With r²SCAN+rVV10, we obtain for C₇H₆ClNO₄S in P-1 a gap slope with pressure of -137 meV/GPa, a calculated gap slope with log volume of 2.10 eV, a calculated least direct gap slope with log volume of 1.91 eV and a hydrostatic bulk modulus of 15.3 GPa.
With DFT-r2SCAN, we obtain for ScAgBaSe₂S in Cmcm a gap slope with pressure of -27.7 meV/GPa, a calculated gap slope with log volume of 1.50 eV, a calculated least direct gap slope with log volume of 0.96 eV and a hydrostatic bulk modulus of 54.3 GPa.
With r²SCAN+rVV10, we obtain for Tl3Sr2PaS6 in C2/m a gap slope with pressure of -44.6 meV/GPa, a calculated gap slope with log volume of 1.85 eV, a calculated least direct gap slope with log volume of 1.41 eV and a hydrostatic bulk modulus of 41.5 GPa.
With r²SCAN+rVV10, we obtain for C₈H₆Cl₂O₂ in P-1 a gap slope with pressure of -101 meV/GPa, a calculated gap slope with log volume of 1.30 eV, a calculated least direct gap slope with log volume of 1.00 eV and a hydrostatic bulk modulus of 12.9 GPa.
Calculations on HfAl₂Ba₃O₈ in P-3m1 with DFT-r2SCAN yield a gap slope with pressure of 28.6 meV/GPa, a calculated gap slope with log volume of -3.21 eV, a calculated least direct gap slope with log volume of -2.79 eV and a hydrostatic bulk modulus of 112 GPa.
Calculations on SnIn₂ZnSb₄ in I-42m with r²SCAN+rVV10 yield a gap slope with pressure of 104 meV/GPa, a calculated gap slope with log volume of -4.93 eV, a calculated least direct gap slope with log volume of -4.93 eV and a hydrostatic bulk modulus of 47.3 GPa.
Calculations on C2H14B2N2 in P21/c with r²SCAN+rVV10 yield a gap slope with pressure of 74.8 meV/GPa, a calculated gap slope with log volume of -0.74 eV, a calculated least direct gap slope with log volume of -0.65 eV and a hydrostatic bulk modulus of 9.8 GPa.
With r²SCAN+rVV10, we obtain for MgPSe₂S in C2/m a gap slope with pressure of -52.6 meV/GPa, a calculated gap slope with log volume of 1.26 eV, a calculated least direct gap slope with log volume of 1.22 eV and a hydrostatic bulk modulus of 24.0 GPa.
Calculations on MnCs₄As₂S₈ in P-1 with r²SCAN+rVV10 yield a gap slope with pressure of -16.6 meV/GPa, a calculated gap slope with log volume of 0.29 eV, a calculated least direct gap slope with log volume of 0.27 eV, a log moment slope with log volume of 0.02 and a hydrostatic bulk modulus of 17.4 GPa.
Calculations on Mn₅Sr₅O₁₃ in P4/m with r²SCAN+U yield a gap slope with pressure of 5.5 meV/GPa, a calculated gap slope with log volume of -0.73 eV, a calculated least direct gap slope with log volume of -0.90 eV, a log moment slope with log volume of 0.28 and a hydrostatic bulk modulus of 132 GPa.
With DFT-r2SCAN, we obtain for GaIn₃O₆ in Ia-3 a gap slope with pressure of 32.4 meV/GPa, a calculated gap slope with log volume of -5.73 eV, a calculated least direct gap slope with log volume of -5.85 eV and a hydrostatic bulk modulus of 177 GPa.
Calculations on ZnMgAgF₆ in C2/c with DFT-r2SCAN yield a gap slope with pressure of -35.7 meV/GPa, a calculated gap slope with log volume of 2.51 eV, a calculated least direct gap slope with log volume of 2.47 eV, a log moment slope with log volume of 0.09 and a hydrostatic bulk modulus of 70.3 GPa.